Calculated properties

Q: What does HSE06 give for triclinic vanadium sesquisulfide (P-1)?
A: The electronic permittivity is 11.8, the refractive index is 3.44, the birefringence is 0.465, the reflectance below the gap is 0.302 and the electronic polarisability is 16.1 Å³ per formula unit.

Task: estimate the r2SCAN result for cubic Cu3La3Sb4 (I-43d).
Answer: electronic permittivity 21.7, ionic permittivity 5.75, refractive index 4.66, birefringence 0.000, reflectance below the gap 0.418 and electronic polarisability 50.4 Å³ per formula unit

Q: What does r2SCAN and HSE06 give for double perovskite strontium copper tellurate?
A: The electronic permittivity is 3.92, the ionic permittivity is 10.4, the refractive index is 1.98, the birefringence is 0.064, the reflectance below the gap is 0.108 and the electronic polarisability is 14.8 Å³ per formula unit.

Q: What does r2SCAN give for cubic Ta2ZnN4 (Fd-3m) (remark: has imaginary modes)?
A: The electronic permittivity is 11.0, the refractive index is 3.32, the birefringence is 0.000, the reflectance below the gap is 0.289, the electronic polarisability is 15.3 Å³ per formula unit and the highest polar longitudinal frequency is 627 cm-1.

Task: estimate the HSE06 result for NaGe2N3 (Cmc21).
Answer: electronic permittivity 4.44, refractive index 2.11, birefringence 0.075, reflectance below the gap 0.127 and electronic polarisability 9.32 Å³ per formula unit

Task: estimate the r2SCAN and r2SCAN+rVV10 result for CaAs2S4 (P1).
Answer: electronic permittivity 7.25, ionic permittivity 12.9, refractive index 2.69, birefringence 0.652, reflectance below the gap 0.210 and electronic polarisability 26.6 Å³ per formula unit

Q: What does r2SCAN give for monoclinic NaMg(SO4)F·2H2O (P21/m)?
A: The electronic permittivity is 2.23, the ionic permittivity is 3.69, the refractive index is 1.49, the birefringence is 0.021, the reflectance below the gap is 0.039 and the electronic polarisability is 9.38 Å³ per formula unit.
Experiment gives NaMg(SO4)F·2H2O (P21/m) a refractive index of 1.5 (uklonskovite, at 589 nm, greatest principal value).

Q: What does r2SCAN and r2SCAN+rVV10 give for monoclinic BiAsSe3 (P21/m) (remark: has imaginary modes)?
A: The electronic permittivity is 13.3, the refractive index is 3.65, the birefringence is 0.986, the reflectance below the gap is 0.325, the electronic polarisability is 29.6 Å³ per formula unit and the highest polar longitudinal frequency is 266 cm-1.

Q: What does r2SCAN and r2SCAN+rVV10 give for orthorhombic VLiRb2S4 (Fddd)?
A: The electronic permittivity is 3.76, the ionic permittivity is 2.71, the refractive index is 1.94, the birefringence is 0.137, the reflectance below the gap is 0.102 and the electronic polarisability is 24.8 Å³ per formula unit.

Q: What does HSE06 give for tetragonal SrBa4O5 (I4/m)?
A: The electronic permittivity is 3.63, the refractive index is 1.91, the birefringence is 0.003, the reflectance below the gap is 0.097 and the electronic polarisability is 22.8 Å³ per formula unit.

Task: estimate the r2SCAN+U and HSE06 result for monoclinic V2MnAgO7 (C2).
Answer: electronic permittivity 4.85, ionic permittivity 11.0, refractive index 2.20, birefringence 0.299, reflectance below the gap 0.141 and electronic polarisability 19.2 Å³ per formula unit

Task: estimate the r2SCAN result for γ-manganese tetraphosphide.
Answer: electronic permittivity 16.9, ionic permittivity 4.97, refractive index 4.11, birefringence 0.156, reflectance below the gap 0.370 and electronic polarisability 14.6 Å³ per formula unit

Task: estimate the r2SCAN and r2SCAN+rVV10 result for Sr3SiO (Pnma).
Answer: electronic permittivity 11.4, ionic permittivity 15.6, refractive index 3.37, birefringence 0.026, reflectance below the gap 0.294 and electronic polarisability 23.4 Å³ per formula unit

Task: estimate the r2SCAN and r2SCAN+rVV10 result for KMgSb (P4/nmm).
Answer: electronic permittivity 6.57, ionic permittivity 4.23, refractive index 2.56, birefringence 0.341, reflectance below the gap 0.192 and electronic polarisability 14.6 Å³ per formula unit

Q: What does HSE06 give for orthorhombic calcium tantalum oxynitride (Pmc21)?
A: The electronic permittivity is 5.62, the refractive index is 2.37, the birefringence is 0.382, the reflectance below the gap is 0.165 and the electronic polarisability is 8.88 Å³ per formula unit.

Task: estimate the r2SCAN and HSE06 result for monoclinic RuAg2F6 (C2/m) (remark: has imaginary modes).
Answer: electronic permittivity 3.03, ionic permittivity 3.33, refractive index 1.74, birefringence 0.022, reflectance below the gap 0.073 and electronic polarisability 12.8 Å³ per formula unit